Relaxed structures from a DFT study of these cases:
- the reaction Ca* + Htfac(g) → Ca(tfac)* + H* (on O) (tfac = trifluoroacetylacetonate) at a top Ca atom (originally bonded to 5 O) on bare CaO(100)
- a top Ca atom (originally bonded to 5 O) carrying 1 tfac (the surface has 1 H on its O atoms; tfac = trifluoroacetylacetonate) on bare CaO(100)

They can include metastable forms and reference structures, such as a clean host or a free molecule. Learned potentials proposed many of the starting structures, and made any amorphous part.

A slab (C5Ca48F3H5O50), relaxed in r2SCAN+rVV10 with the first 24 atoms held:
111
Lattice="12.1866 0 0 4.6871 11.2492 0 0 0 27.5" pbc="T T F"
O 0 0.001 6.023
Ca 9.844 0.47 6
O 7.499 0.938 6.024
Ca 5.157 1.407 6
O 2.812 1.876 6.024
Ca 12.656 2.345 6
O 10.311 2.813 6.023
Ca 7.969 3.282 6
O 5.623 3.75 6.023
Ca 3.282 4.218 6.001
O 13.123 4.688 6.023
Ca 10.781 5.157 6.001
O 8.436 5.625 6.024
Ca 6.093 6.094 6
O 3.749 6.563 6.024
Ca 13.593 7.032 6
O 11.249 7.5 6.023
Ca 8.906 7.969 6
O 6.562 8.437 6.024
Ca 4.219 8.906 6.001
O 14.061 9.375 6.024
Ca 11.718 9.844 6
O 9.374 10.313 6.023
Ca 7.031 10.781 6
O 9.843 0.472 8.348
O 5.158 1.408 8.344
O 12.654 2.345 8.349
O 3.281 4.219 8.347
O 6.096 6.093 8.348
O 13.591 7.032 8.347
O 4.219 8.907 8.347
O 11.718 9.843 8.348
O 7.032 10.781 8.347
Ca 0 0 8.364
Ca 7.498 0.935 8.366
Ca 2.816 1.873 8.362
Ca 10.315 2.812 8.365
O 7.97 3.283 8.366
Ca 5.622 3.751 8.363
Ca 13.12 4.69 8.363
O 10.777 5.155 8.351
Ca 8.437 5.629 8.368
Ca 3.752 6.563 8.363
Ca 11.248 7.499 8.364
O 8.906 7.967 8.352
Ca 6.563 8.438 8.364
Ca 14.061 9.376 8.363
Ca 9.375 10.313 8.365
Ca 12.67 2.34 10.744
Ca 7.966 3.279 10.733
Ca 3.272 4.217 10.739
Ca 13.588 7.033 10.746
Ca 4.22 8.908 10.743
O 0.003 0 10.765
Ca 9.835 0.469 10.761
O 7.505 0.946 10.775
Ca 5.163 1.405 10.761
O 2.81 1.878 10.762
O 10.307 2.813 10.787
O 5.633 3.755 10.775
O 13.121 4.688 10.765
Ca 10.768 5.158 10.768
O 8.434 5.615 10.793
Ca 6.103 6.093 10.762
O 3.746 6.564 10.76
O 11.247 7.497 10.769
Ca 8.907 7.971 10.759
O 6.564 8.441 10.765
O 14.063 9.373 10.766
Ca 11.714 9.844 10.752
O 9.376 10.309 10.77
Ca 7.04 10.786 10.752
O 9.858 0.468 13.084
O 5.144 1.431 13.051
Ca 2.81 1.863 13.15
O 12.666 2.341 13.086
Ca 10.416 2.784 13.121
O 7.995 3.248 13.085
Ca 5.51 3.772 13.126
O 3.264 4.231 13.074
Ca 13.133 4.7 13.116
O 10.78 5.144 13.095
O 6.076 6.104 13.082
Ca 3.742 6.579 13.103
O 13.595 7.033 13.085
Ca 11.263 7.505 13.123
O 8.904 7.982 13.1
Ca 6.553 8.453 13.108
O 4.219 8.905 13.086
Ca 14.073 9.367 13.118
O 11.72 9.815 13.075
O 7.028 10.778 13.084
Ca 4.695 11.233 13.116
Ca 7.483 0.827 13.207
Ca 8.453 5.723 13.225
Ca 9.365 10.317 13.153
H 7.956 3.35 14.055
O 7.198 1.713 15.42
O 7.832 4.625 15.39
H 5.954 6.591 15.609
F 9.877 11.246 15.662
F 3.759 1.635 15.756
C 6.129 2.22 15.806
C 6.709 4.666 15.95
C 5.816 3.563 16.062
C 4.988 1.228 16.172
H 4.844 3.761 16.497
C 6.246 5.996 16.483
H 7.081 6.501 16.968
H 5.402 5.921 17.167
F 4.903 1.081 17.503

A slab (C5Ca48F3H5O50), relaxed in r2SCAN+rVV10 with the first 24 atoms held:
111
Lattice="12.1866 0 0 4.6871 11.2492 0 0 0 27.5" pbc="T T F"
O 0 0.001 6.023
Ca 9.844 0.47 6
O 7.499 0.938 6.024
Ca 5.157 1.407 6
O 2.812 1.876 6.024
Ca 12.656 2.345 6
O 10.311 2.813 6.023
Ca 7.969 3.282 6
O 5.623 3.75 6.023
Ca 3.282 4.218 6.001
O 13.123 4.688 6.023
Ca 10.781 5.157 6.001
O 8.436 5.625 6.024
Ca 6.093 6.094 6
O 3.749 6.563 6.024
Ca 13.593 7.032 6
O 11.249 7.5 6.023
Ca 8.906 7.969 6
O 6.562 8.437 6.024
Ca 4.219 8.906 6.001
O 14.061 9.375 6.024
Ca 11.718 9.844 6
O 9.374 10.313 6.023
Ca 7.031 10.781 6
O 9.843 0.47 8.347
O 5.156 1.409 8.349
O 12.656 2.346 8.347
O 7.966 3.283 8.349
O 10.781 5.157 8.349
O 8.904 7.968 8.344
O 4.218 8.904 8.348
O 11.718 9.843 8.347
O 7.031 10.782 8.347
Ca -0.001 -0.001 8.363
Ca 7.5 0.938 8.363
Ca 2.812 1.88 8.363
Ca 10.311 2.814 8.363
Ca 5.624 3.747 8.365
O 3.285 4.222 8.351
Ca 13.126 4.689 8.365
Ca 8.441 5.625 8.366
O 6.092 6.093 8.366
Ca 3.746 6.564 8.368
O 13.595 7.031 8.353
Ca 11.249 7.501 8.365
Ca 6.563 8.441 8.363
Ca 14.061 9.374 8.364
Ca 9.375 10.308 8.361
Ca 9.841 0.47 10.743
Ca 5.155 1.392 10.744
Ca 12.655 2.348 10.747
Ca 6.097 6.095 10.733
Ca 7.036 10.79 10.739
O 12.186 0.004 10.761
O 7.499 0.936 10.765
O 2.813 1.879 10.764
O 10.313 2.811 10.766
Ca 7.972 3.289 10.761
O 5.627 3.755 10.787
Ca 3.285 4.231 10.768
O 13.127 4.689 10.77
Ca 10.782 5.161 10.753
O 8.427 5.624 10.777
O 3.761 6.561 10.792
Ca 13.59 7.031 10.76
O 11.252 7.498 10.77
Ca 8.905 7.962 10.762
O 6.555 8.432 10.772
Ca 4.216 8.897 10.761
O 14.058 9.375 10.766
Ca 11.71 9.838 10.753
O 9.373 10.316 10.762
Ca 12.174 0.011 13.106
O 9.843 0.469 13.085
Ca 7.512 0.925 13.116
O 5.155 1.395 13.086
Ca 2.797 1.871 13.115
O 12.653 2.343 13.087
Ca 10.315 2.8 13.118
O 7.963 3.269 13.085
Ca 5.61 3.643 13.121
O 3.292 4.215 13.094
Ca 13.114 4.676 13.124
O 10.806 5.144 13.077
O 6.114 6.057 13.086
O 13.582 7.039 13.102
O 8.887 7.988 13.052
Ca 6.584 8.554 13.122
O 4.219 8.923 13.079
Ca 14.055 9.391 13.108
O 11.723 9.845 13.086
Ca 9.387 10.31 13.149
O 7.027 10.803 13.073
Ca 8.545 5.598 13.209
Ca 3.654 6.584 13.223
Ca 11.25 7.511 13.153
H 6.036 6.128 14.057
O 7.826 6.204 15.423
O 4.891 6.725 15.397
F 10.18 7.405 15.662
F 9.218 9.357 15.747
C 7.767 7.393 15.788
C 5.283 7.791 15.928
C 6.644 8.204 16.019
H 15.512 8.641 15.968
C 9.118 8.065 16.162
H 6.832 9.188 16.429
C 4.247 8.696 16.546
H 4.582 9.73 16.625
F 9.275 8.088 17.495
H 4.032 8.333 17.556

A slab (C5Ca48F3H5O50), relaxed in r2SCAN+rVV10 with the first 24 atoms held:
111
Lattice="12.1866 0 0 4.6871 11.2492 0 0 0 27.5" pbc="T T F"
O 0 0.001 6.023
Ca 9.844 0.47 6
O 7.499 0.938 6.024
Ca 5.157 1.407 6
O 2.812 1.876 6.024
Ca 12.656 2.345 6
O 10.311 2.813 6.023
Ca 7.969 3.282 6
O 5.623 3.75 6.023
Ca 3.282 4.218 6.001
O 13.123 4.688 6.023
Ca 10.781 5.157 6.001
O 8.436 5.625 6.024
Ca 6.093 6.094 6
O 3.749 6.563 6.024
Ca 13.593 7.032 6
O 11.249 7.5 6.023
Ca 8.906 7.969 6
O 6.562 8.437 6.024
Ca 4.219 8.906 6.001
O 14.061 9.375 6.024
Ca 11.718 9.844 6
O 9.374 10.313 6.023
Ca 7.031 10.781 6
O 5.159 1.409 8.343
O 12.653 2.345 8.35
O 3.284 4.218 8.35
O 10.779 5.154 8.348
O 6.095 6.091 8.347
O 13.593 7.032 8.347
O 8.906 7.967 8.347
O 4.218 8.907 8.347
O 11.719 9.846 8.348
O 7.029 10.782 8.346
Ca 12.185 0 8.363
O 9.841 0.473 8.352
Ca 7.498 0.937 8.366
Ca 2.815 1.874 8.361
Ca 10.313 2.814 8.366
O 7.969 3.281 8.372
Ca 5.622 3.752 8.366
Ca 13.124 4.69 8.364
Ca 8.437 5.629 8.367
Ca 3.753 6.562 8.364
Ca 11.249 7.498 8.362
Ca 6.561 8.434 8.364
Ca 14.062 9.376 8.363
Ca 9.373 10.314 8.362
Ca 12.668 2.344 10.741
Ca 7.958 3.294 10.744
Ca 13.595 7.031 10.746
Ca 8.904 7.968 10.747
Ca 4.22 8.904 10.744
Ca 11.713 9.838 10.742
Ca 7.033 10.779 10.747
O 12.184 0.003 10.767
Ca 9.835 0.472 10.764
O 7.504 0.95 10.793
Ca 5.158 1.414 10.758
O 2.806 1.876 10.761
O 10.302 2.814 10.792
O 5.638 3.746 10.787
Ca 3.288 4.218 10.751
O 13.13 4.686 10.761
Ca 10.773 5.16 10.762
O 8.439 5.613 10.783
Ca 6.102 6.081 10.773
O 3.747 6.564 10.765
O 11.251 7.5 10.762
O 6.561 8.44 10.764
O 14.062 9.377 10.766
O 9.372 10.307 10.756
O 5.139 1.382 13.044
O 9.837 0.48 13.101
Ca 2.809 1.856 13.119
O 12.667 2.337 13.088
Ca 10.421 2.801 13.12
O 8.02 3.247 13.139
O 3.263 4.222 13.087
Ca 13.141 4.703 13.109
O 10.812 5.149 13.074
O 6.082 6.105 13.073
Ca 3.753 6.579 13.116
O 13.6 7.038 13.087
Ca 11.266 7.505 13.115
O 8.911 7.998 13.075
Ca 6.548 8.444 13.117
O 4.215 8.911 13.084
Ca 14.071 9.368 13.116
O 11.721 9.823 13.069
Ca 9.357 10.309 13.118
O 7.019 10.778 13.084
Ca 4.69 11.234 13.115
Ca 7.454 0.828 13.162
Ca 5.506 3.763 13.232
Ca 8.462 5.755 13.226
H 7.861 3.441 14.076
O 6.353 3.212 15.388
O 8.525 5.043 15.452
F 6.894 0.396 15.753
C 7.064 2.694 16.279
C 8.905 4.346 16.416
H 10.885 5.123 16.464
C 6.567 1.309 16.731
C 8.259 3.148 16.829
F 5.241 1.262 16.864
C 10.124 4.803 17.178
H 8.703 2.572 17.628
H 10.524 4.038 17.842
H 9.853 5.676 17.777
F 7.112 0.851 17.864

A slab (C5Ca48F3H5O50), relaxed in r2SCAN+rVV10 with the first 24 atoms held:
111
Lattice="12.1866 0 0 4.6871 11.2492 0 0 0 27.5" pbc="T T F"
O 0 0.001 6.023
Ca 9.844 0.47 6
O 7.499 0.938 6.024
Ca 5.157 1.407 6
O 2.812 1.876 6.024
Ca 12.656 2.345 6
O 10.311 2.813 6.023
Ca 7.969 3.282 6
O 5.623 3.75 6.023
Ca 3.282 4.218 6.001
O 13.123 4.688 6.023
Ca 10.781 5.157 6.001
O 8.436 5.625 6.024
Ca 6.093 6.094 6
O 3.749 6.563 6.024
Ca 13.593 7.032 6
O 11.249 7.5 6.023
Ca 8.906 7.969 6
O 6.562 8.437 6.024
Ca 4.219 8.906 6.001
O 14.061 9.375 6.024
Ca 11.718 9.844 6
O 9.374 10.313 6.023
Ca 7.031 10.781 6
O 5.159 1.408 8.343
O 12.653 2.345 8.35
O 3.284 4.218 8.349
O 10.779 5.154 8.347
O 6.095 6.091 8.347
O 13.593 7.033 8.347
O 8.906 7.967 8.346
O 4.218 8.907 8.347
O 11.719 9.846 8.348
O 7.029 10.781 8.346
Ca 12.185 0 8.363
O 9.84 0.473 8.352
Ca 7.498 0.937 8.366
Ca 2.815 1.874 8.361
Ca 10.313 2.814 8.366
O 7.969 3.281 8.371
Ca 5.623 3.752 8.366
Ca 13.124 4.69 8.364
Ca 8.436 5.629 8.367
Ca 3.753 6.562 8.364
Ca 11.249 7.498 8.362
Ca 6.561 8.434 8.364
Ca 14.062 9.376 8.363
Ca 9.373 10.314 8.362
Ca 12.667 2.344 10.741
Ca 7.958 3.294 10.744
Ca 13.594 7.031 10.746
Ca 8.903 7.968 10.747
Ca 4.22 8.904 10.745
Ca 11.712 9.838 10.742
Ca 7.033 10.779 10.746
O 12.183 0.003 10.767
Ca 9.835 0.472 10.765
O 7.504 0.95 10.793
Ca 5.158 1.413 10.758
O 2.806 1.877 10.761
O 10.302 2.814 10.792
O 5.637 3.746 10.787
Ca 3.287 4.219 10.75
O 13.13 4.686 10.76
Ca 10.772 5.161 10.762
O 8.439 5.613 10.781
Ca 6.102 6.082 10.773
O 3.747 6.564 10.764
O 11.251 7.5 10.762
O 6.561 8.44 10.764
O 14.062 9.377 10.766
O 9.372 10.307 10.755
O 5.139 1.381 13.044
O 9.836 0.481 13.102
Ca 2.808 1.856 13.119
O 12.668 2.337 13.087
Ca 10.421 2.802 13.121
O 8.023 3.249 13.138
O 3.263 4.222 13.086
Ca 13.141 4.703 13.109
O 10.812 5.15 13.073
O 6.082 6.105 13.073
Ca 3.753 6.578 13.116
O 13.599 7.038 13.087
Ca 11.266 7.504 13.115
O 8.911 7.997 13.074
Ca 6.548 8.443 13.117
O 4.215 8.911 13.084
Ca 14.07 9.368 13.117
O 11.72 9.824 13.07
Ca 9.356 10.309 13.117
O 7.019 10.777 13.084
Ca 4.69 11.234 13.115
Ca 7.453 0.829 13.163
Ca 5.505 3.763 13.229
Ca 8.463 5.754 13.228
H 7.855 3.438 14.075
O 6.364 3.218 15.378
O 8.526 5.061 15.46
F 6.909 0.413 15.765
C 7.063 2.713 16.287
C 8.883 4.386 16.446
H 10.858 5.173 16.552
C 6.569 1.327 16.739
F 5.242 1.273 16.859
C 8.24 3.184 16.858
C 10.068 4.872 17.243
H 8.67 2.624 17.675
H 9.769 5.764 17.798
F 7.105 0.874 17.878
H 10.443 4.133 17.948
